Calculated properties

K5CoSeO2 [P4/mmm] by HSE06 hybrid DFT -> calculated E_LUMO − E_HOMO 2.186 eV, maximum site-projected spin moment 1.857 Bohr magnetons
Mg3Nb6O11 [#164], Mo_Nb, 1 out of 12 by HSEsol (remark: doubtful: the run may have ended in a false, metastable or unconverged electronic or spin state) -> calculated E_LUMO − E_HOMO 0.000 eV, total magnetic moment per cell 0.500 Bohr magnetons, maximum site-projected spin moment 0.302 Bohr magnetons
AcCuTeO6 [P312], neutral O vacancy, 27-atom cell by GGA-PBEsol (remark: doubtful: two programs disagree under PBEsol) -> calculated E_LUMO − E_HOMO 0.118 eV
Mg3N2 [Ia-3], Ru substituting for Mg, 1 in 24 by r²SCAN+D3(BJ) -> calculated E_LUMO − E_HOMO 0.560 eV
ordered HgSe0.6Te0.4 [#8] by HSE06 hybrid DFT -> calculated E_LUMO − E_HOMO 0.000 eV
ordered HgS0.4Te0.6 [#22] by HSE06 hybrid DFT -> calculated E_LUMO − E_HOMO 0.045 eV
LiNbIrAl [#216], Ir_Al^0, 32 atoms/cell by BEEF-vdW (remark: doubtful: the moment doesn't fit the electron count, so bands are partly filled on this k-mesh) -> calculated E_LUMO − E_HOMO 0.000 eV
Pb2Sn4S3Se3 [P3m1], neutral S vacancy (site 2 of 3), 36-atom cell by HSEsol -> calculated E_LUMO − E_HOMO 0.000 eV
α-PbO2 [Pbcn], Cr substituting for Pb, 1 in 8 by r2SCAN meta-GGA -> calculated E_LUMO − E_HOMO 0.036 eV
Ag2HgSiS2Se2 [#5], Te_Se, 1 out of 8 by GGA-PBEsol -> calculated E_LUMO − E_HOMO 0.184 eV
Ga6NP5 [#156], Va_P^0 (site 3 of 5), 48 atoms/cell by GGA-PBEsol (remark: doubtful: the moment doesn't fit the electron count, so bands are partly filled on this k-mesh) -> calculated E_LUMO − E_HOMO 0.000 eV
AgSbTe2 [#141], Pb_Sb, 1 out of 8 by GGA-PBEsol -> calculated E_LUMO − E_HOMO 0.000 eV
BiSb5S2Te7 [P1], Ge substituting for Sb (site 2 of 5), 1 in 10 by MS1 -> calculated E_LUMO − E_HOMO 0.000 eV
wurtzite InAs [#186], Ru_In, 25% Ru doping by SOGGA -> calculated E_LUMO − E_HOMO 0.000 eV
In3Ga2P3Sb2 [#8], Al_Ga (next to 2 P and 2 Sb), 1 out of 6 by GGA-PBEsol -> calculated E_LUMO − E_HOMO 0.000 eV
Ga7AlP4As4 [#160], Va_As^0 (site 1 of 4), 48 atoms/cell by r²SCAN+D3(BJ) -> calculated E_LUMO − E_HOMO 0.000 eV
stannite Cu2HgSnSe4, Au_Cu, 1 out of 8 by r²SCAN+rVV10 -> calculated E_LUMO − E_HOMO 0.000 eV
NaMn3O6 [#12] by HSE06 hybrid DFT (remark: doubtful) -> calculated E_LUMO − E_HOMO 1.318 eV
LaYO2 [#166], Hf_Y, 1 out of 7 by r2SCAN meta-GGA -> calculated E_LUMO − E_HOMO 0.000 eV
BaSO4 [Pnma], neutral S vacancy, 48-atom cell by evGW0@r²SCAN -> calculated E_LUMO − E_HOMO 5.117 eV
cubic CaSiO3 perovskite [Pm-3m], Mo substituting for Si, 1 in 8 by HSE06 hybrid DFT -> calculated E_LUMO − E_HOMO 1.673 eV, total magnetic moment per cell 2 Bohr magnetons
In3GaP2As2 [#160], Ge_As (site 3 of 4), 1 out of 12 by HSE06 hybrid DFT -> calculated E_LUMO − E_HOMO 0.000 eV
HCuOF [#14], Va_O^0, 32 atoms/cell by GGA-PBEsol -> calculated E_LUMO − E_HOMO 0.139 eV
AgTlGeF6 [#216], substitutional vanadium impurity at the Ge site, 1 out of 4 by HSE06 hybrid DFT -> calculated E_LUMO − E_HOMO 3.105 eV, total magnetic moment per cell 1 Bohr magnetons, maximum site-projected spin moment 0.960 Bohr magnetons
SnSi13 [#44], B_Si (site 1 of 7), 1 out of 26 by GFN1-xTB (tight binding) -> calculated E_LUMO − E_HOMO 0.000 eV
FrTl2F7 [#65], F_i^0, 30 atoms/cell by DD-r²SCANH -> calculated E_LUMO − E_HOMO 5.012 eV, total magnetic moment per cell 1 Bohr magnetons, maximum site-projected spin moment 0.745 Bohr magnetons
ZrTiGe2Te2 [#99], Zr_Ti^0, 24 atoms/cell by HSE06 hybrid DFT -> calculated E_LUMO − E_HOMO 0.000 eV
Pb5HgTe6 [#12] by DFT-LDA -> calculated E_LUMO − E_HOMO 0.000 eV
NaGaBr4 [#62], Va_Br^0 (site 2 of 3), 24 atoms/cell by DD-RSH-CAM -> calculated E_LUMO − E_HOMO 3.330 eV, total magnetic moment per cell 1 Bohr magnetons, maximum site-projected spin moment 0.283 Bohr magnetons
K2NiBr5 [#107], Se_Br (5-fold site), 1 out of 20 by HISS -> calculated E_LUMO − E_HOMO 1.046 eV, total magnetic moment per cell 3 Bohr magnetons, maximum site-projected spin moment 1.352 Bohr magnetons
Ge3Si4 [#119], Va_Ge^0 (site 4 of 4), 28 atoms/cell by HSE06 hybrid DFT -> calculated E_LUMO − E_HOMO 0.000 eV
β-cristobalite SiO2 [I-42d], Re substituting for Si, 1 in 16 by DD-r²SCANH -> calculated E_LUMO − E_HOMO 5.984 eV, total magnetic moment per cell 1 Bohr magnetons, maximum site-projected spin moment 0.574 Bohr magnetons